DFT results

DFT-r2SCAN predicts that BaSrZrO<sub>4</sub> (space group No. 107) has a shortest Zr–O bond length of 2.08 Å, a shortest Ba–O bond length of 2.50 Å and a shortest Sr–O bond length of 2.53 Å. r2SCAN+rVV10 gives C<sub>12</sub>H<sub>19</sub>Ga (space group No. 2) a single-crystal elastic constant C24 of 0.5 GPa, a single-crystal elastic constant C25 of 0.3 GPa, a single-crystal elastic constant C26 of 0.3 GPa, a single-crystal elastic constant C34 of -0.1 GPa, a single-crystal elastic constant C35 of -2.1 GPa and a single-crystal elastic constant C36 of -0.9 GPa. r2SCAN+U shifted to the HSE06 gap gives NiAsO4·H2O (space group C2/c) a calculated offset of the absorption onset above the band gap of 0.24 eV, a direct optical absorption onset E<sub>onset</sub> at 10 μm⁻¹ of 3.14 eV, a direct optical absorption coefficient α at λ = 589 nm of 0.00 per μm and a η<sub>max</sub> of an ideal 0.5 μm thick solar cell (direct transitions only) of 8.0 %. DFT-HSE06 gives CaPtO3 (space group Cmcm) a calculated minimum direct band gap of 3.21 eV, a calculated band gap with SOC of 3.14 eV and a calculated spin-orbit-corrected direct band-gap energy of 3.22 eV. DFT-HSE06 predicts that Bi12NiO20 (space group C2) has a calculated minimum direct band gap of 0.57 eV. DFT-r2SCAN predicts that platinum disulfide (space group No. 62) has an electron effective mass along the b axis of 0.62 m_0, an electron effective mass along c of 0.83 m_0 and an electron m* (∥ a) of 1.9 m_0. DFT-r2SCAN gives La<sub>2</sub>NiIr<sub>4</sub>Sn<sub>3</sub> (space group No. 115) an average Bader volume of La of 21.5 Å³, an average Bader volume of Ni of 14.2 Å³, an average Bader volume of Ir of 24.1 Å³ and an average Bader volume of Sn of 18.3 Å³. DFT-r2SCAN gives La<sub>11</sub>Au<sub>4</sub>In<sub>9</sub> (space group No. 65) an average Bader volume of La of 24.9 Å³, an average Bader volume of Au of 29.2 Å³ and an average Bader volume of In of 33.6 Å³. r2SCAN+U gives GdCrRuO<sub>6</sub> (space group No. 9) a V<sub>zz</sub> at the Gd nucleus of -7.97 ×10²¹ V/m², an EFG asymmetry (Gd) of 0.38, a Gd quadrupolar coupling magnitude of 245 MHz, a highest nuclear quadrupole resonance frequency of gadolinium of 125 MHz, a V<sub>zz</sub> at the Cr nucleus of -6.97 ×10²¹ V/m² and an EFG asymmetry (Cr) of 0.07. r2SCAN+rVV10 gives Tl2CaCdCl6 (space group P4mm) an electron effective mass in the ab plane of 0.59 m_0 and an electron effective mass along c of 0.44 m_0. r2SCAN+U gives Li<sub>4</sub>Mn<sub>5</sub>O<sub>10</sub> (space group No. 2) an effective mass of electrons at an angle of 10° to the normal of the ab plane of 1.6 m_0, a m<sub>e</sub>* at 16° from a of 1.9 m_0 and an electron effective mass at 16° from the normal to the ac plane of 4.4 m_0. DFT-r2SCAN gives Zr<sub>2</sub>NiIr<sub>2</sub>CuAl<sub>2</sub> (space group No. 115) a magnetic moment of 0.00 μB per atom.